Computed values

carbon on the silicon site near the interface of SiO2 with the polar faces of 4H-SiC (model 3), in 4H-SiC, 6.4 Å from C-face SiO2/4H-SiC(000-1) interface 2, site coordinated by 4 C by HSE06 (remark: one site in one model) => total spin magnetization in charge state 0 0.00 μB, length of the shortest bond formed by the C atom, with C, in the 0 charge state 1.664 Å, IAO partial charge on C (charge state 0) 0.10 e
a 2-atom Cu cluster on α-cristobalite SiO2(101) with 4.9 single silanols per nm², lowest form found, unreacted with the surface by HSE06+D3(BJ)//r2SCAN+rVV10 (remark: the same calculation in r2SCAN+rVV10 missed its lab check; the intact adatom is only metastable) => per-atom dissociation energy of the supported cluster into isolated adatoms 1.07 eV, binding energy of one atom to the rest of the adsorbed cluster, relative to an isolated adatom (positive if bound) 2.15 eV
amorphous In-Zn oxide (In:Zn = 1:5), O atom (bonded to 1 In and 2 Zn; 3.75 Å from the defect) at an O vacancy (charge +2; the missing O was bonded to 4 Zn; nearest metals Zn at 2.0 Å, Zn at 2.1 Å, Zn at 2.3 Å, Zn at 2.5 Å and Zn at 3.3 Å) by HSE06 on r2SCAN geometries (remark: such values missed their lab check; a learned potential made the glass; includes a lasting rearrangement of the glass) => ¹⁷O quadrupole coupling C_Q (eQV_zz/h) 4.43 MHz
gas-phase ion-pair formation e⁻ + Hf(OMe)4(NMe3) → Hf(OMe)3(NMe3)⁺ + OCH3⁻ + e⁻ by B2GP-PLYP-D3(BJ)//ωB97X-D3(BJ) (remark: not checked against measurements) => thermodynamic threshold energy at 0 K 7.48 eV
a-InGaZnO (In:Ga:Zn = 10:1:1), O atom (of those within 4 Å) whose 1s level changes most at an O vacancy holding one H (charge -1; with two electrons trapped on metals) by HSE06 on r2SCAN geometries (remark: such values missed their lab check; a learned potential made the glass; most sites may ionize in a larger cell; some sites aren't minima in HSE06; some sites include a lasting rearrangement of the glass; most sites are probably less stable than at charge +1) => ¹⁷O C_Q magnitude (mean of 23 sites) 3.80 MHz, smallest absolute ¹⁷O quadrupole coupling constant C_Q among 23 sites 0.73 MHz, greatest magnitude of C_Q = e²qQ/h for ¹⁷O among 23 sites 6.49 MHz, 1σ spread in the magnitude of C_Q(¹⁷O) across 23 sites 1.66 MHz, ¹⁷O NMR quadrupolar coupling magnitude abs(C_Q), averaged over the 4 sites with 2 O–In and 1 O–Ga bonds each 5.24 MHz, ¹⁷O NMR quadrupolar coupling magnitude abs(C_Q), averaged over the 4 sites with 2 O–In and 1 O–Zn bonds each 4.61 MHz
Ta(110) with a terrace Cl coverage of 4.9 nm⁻², etch step *TaOCl2 + *Cl → TaOCl3(g) (the Ta is an adatom, and takes Cl from the terrace), surface unit cell of 1.23 nm² by rev-vdW-DF2//r2SCAN+rVV10 (remark: not checked against measurements; a higher saddle may lie on the way) => E_act 0.54 eV, E_a,rev (from the adsorbed products) 0.23 eV, largest cumulative energy rise from any state to a later one on the reaction and desorption pathway 3.94 eV
gas-phase dissociative electron attachment e⁻ + GaCpMe2 → GaCpMe + CH3⁻ by CCSD(T)//ωB97X-D3(BJ) (remark: not checked against measurements) => thermodynamic threshold energy at 0 K 3.10 eV
4H-SiC, substitutional vanadium on the silicon site paired with substitutional fluorine on the carbon site, 4H polytype, charge +1, spin 3/2, on the hexagonal site of C and the quasi-cubic site of Si, about C1 symmetry, nucleus: F with 2 Si at 1.91 Å and 1 V at 2.05 Å, part of the defect, 2.05 Å from the atom with the most spin by HSE06 (remark: this charge is never the stable one; a state with opposed spins is lower; the ground state is unsure; in a test radical the isotropic part was over 25% off the all-electron value) => principal value of A(¹⁹F) with the smallest magnitude 288 MHz, middle-magnitude ¹⁹F HFC tensor principal component 294 MHz, ¹⁹F principal hyperfine coupling constant (largest in magnitude) 368 MHz, A_FC^core(¹⁹F) -11.4 MHz
amorphous In-Ga-Zn oxide (In:Ga:Zn = 2:1:3), O atom (neighbours Zn at 1.94 Å (which has 5 O), In at 1.98 Å (6 O), In at 2.03 Å (6 O); 2.8 Å from the defect) at interstitial H (charge -1; as H on metal; nearest metals Ga at 1.6 Å, Zn at 1.9 Å, Zn at 3.1 Å, In at 3.2 Å and In at 3.3 Å) by HSE06 on r2SCAN geometries (remark: such values missed their lab check; a learned potential made the glass; usually not the lowest form at this charge; includes a lasting rearrangement of the glass) => ¹⁷O quadrupole coupling C_Q (eQV_zz/h) 4.64 MHz, η_Q 0.42
gas-phase reaction Co(tmeda)Cl2 + NH2 → Co(CH3N(CH3)CH2CHN(CH3)CH3)Cl2 + NH3, tmeda: tetramethylethylenediamine by ωB97X-D3(BJ) (remark: spin-contaminated) => triplet-path activation entropy from the free reactants (298 K, 1 bar) -148.4 J/(mol K), ΔZPE‡ relative to separated reactants (triplet path) 1.9 kJ/mol
the reaction Rh(C2H4)2(acac)* → Rh(C2H4)2* + acac* on Rh(211) precovered with 4.5 Si per nm², 1.78 nm² cell, acac: acetylacetonate by r2SCAN+rVV10//rev-vdW-DF2 (remark: the same calculation in rev-vdW-DF2 missed its lab check on clean surfaces' barriers; the slab's lower magnetic state isn't used; it binds differently on the clean surface) => ΔΔE_TS (covered − clean, each vs. gas phase) -0.25 eV
H3PO4-aided attack of water that breaks the Ge–Ge bond of the Ge cluster model GeH(GeH3)(OH)-GeH3 in the aqueous phase, reactants plus 3 explicit H2O, etchant conc. 1 M, direct non-adduct route by ωB97M-V/SMD//B3LYP-D4 (remark: this method missed its lab check; ωB97M-V's barriers for Ge and SiGe are far above those from measured etch rates) => activation free energy at 25 °C (largest rise from the reactants or any earlier minimum) 149.3 kJ/mol, log10 of the per-bond transition state theory rate in s⁻¹ at 25 °C in 1 M etchant -13.4, log_10 of the per-bond second-order Eyring rate constant (M⁻¹ s⁻¹) at 25 °C in the dilute limit -13.4
amorphous gallium zinc oxide with an atomic Ga:Zn ratio of 1:1, Zn atom (bonded to 3 O at 1.86 to 1.93 Å), no defects, quench #5 by r2SCAN with semicore states (remark: such values missed their lab check; a learned potential made the glass) => ⁶⁷Zn C_Q 54.3 MHz
wurtzite ZnO doped with 8.33% Cd on the cation sites, (0001) layer biaxially strained by +2%, one Zn44Cd4O48 quasirandom cell, no configurational averaging by r2SCAN+rVV10 (remark: not checked against measurements) => lattice parameter a 3.322 Å, lattice parameter c 5.111 Å
F-terminated Si(110) with one F per top-layer Si atom, etch step (*Si)SiF3 + Cl(g) → *Si• + SiClF3(g) (Cl• breaking the last Si-Si back bond; once the site has reacted with 2 F2), surface unit cell of 1.25 nm² by RPBE//r2SCAN+rVV10 (remark: not checked against measurements; without the halogen atom's spin-orbit coupling) => initial-state adsorption energy E_ads (negative values indicate binding) -0.02 eV, reaction energy from the separated reactants to the separated products -4.63 eV, reaction energy to the adsorbed products, referenced to the separated reactants, excluding desorption -4.10 eV
CH3OH* + F* → CH3O* + HF* on Ru(0001) (11.8 F/nm² precoverage), 1.02 nm² surface supercell by harmonic transition-state theory on r2SCAN+rVV10//rev-vdW-DF2 (remark: the same calculation in rev-vdW-DF2 missed its lab check on clean surfaces' barriers; only an estimate, as no saddle converged) => log10 of the forward rate coefficient in s⁻¹ per surface site at 200 °C, for unit coverages of the reactants 6.1, log10 of the forward rate coefficient in s⁻¹ per surface site at 300 °C, for unit coverages of the reactants 7.3, log10 of the forward rate coefficient in s⁻¹ per surface site at 400 °C, for unit coverages of the reactants 8.1